DFT results

Formula & Space group & Case & Theory & Remark & Result \\
\hline
CdPt3 & P4/mmm & with the lattice vectors of Pt3Au & DFT-r2SCAN & - & electronic DOS in a window of about ±0.2 eV centered on the Fermi energy 1.043 states/eV per atom; average Fermi velocity 3.790 10⁵ m/s; Drude plasma energy ħω_p averaged over directions 6.352 eV; in-plane Drude plasma frequency 7.222 eV; c-axis Drude plasma frequency 4.092 eV; bulk resistivity × MFP, directional mean 7.501 10⁻¹⁶ Ω m² \\
Nb4GeSiN2 & P-6m2 & - & DFT-PBEsol & - & c33 303.4 GPa; c44 166.4 GPa; Poisson's ratio (Voigt–Reuss–Hill average) 0.329; longitudinal wave speed c_L in a polycrystal 6.605 km/s; aggregate shear-wave velocity V_S 3.333 km/s; Debye temperature from elastic constants 465.7 K \\
Al2ZnW & I-4m2 & - & PBEsol+SOC & - & electronic DOS in a window of about ±0.2 eV centered on the Fermi energy 0.136 states/eV per atom \\
Mg4K2Cs2SbP3 & I4mm & - & DFT-r2SCAN & - & hole effective mass (harmonic mean over directions) 0.710 m0 \\
CdMg2Se3 & Cc & - & DFT-r2SCAN & - & maximum zone-centre phonon frequency ω_max of the modelled cell 297.8 cm⁻¹ \\
Al3In4PAs6 & R3m & - & GW (G0W0 from r2SCAN) & - & theoretical smallest direct gap 1.272 eV \\
KZn2AlS4 & I-42m & - & vdW-DF-cx & doubtful & hole effective mass (harmonic mean over directions) 3.158 m0 \\
Al2GaSb3 & P3m1 & at 8 GPa & PET-OMAD-S (machine-learned potential) & - & cell volume per atom 26 A^3/atom \\
ordered AlSe0.25S0.75 & Cm & with the lattice vectors of Ga4SeS3 & MACE-MPA-0+D3(BJ) (machine-learned potential) & - & minimum optical phonon frequency ω_min at the Γ point (imaginary modes negative) 71.40 cm⁻¹ \\
AuPtTi & P4/nmm & - & DFT-r2SCAN & - & theoretical band-gap energy 0.0 eV \\
Ga3P2As & Imm2 & - & DFT-PBEsol & - & E_form -0.4 eV atom⁻¹ \\
BiGaO4 & Cmmm & - & MACE-MPA-0 (machine-learned potential) & - & cell volume per atom 12 A^3/atom \\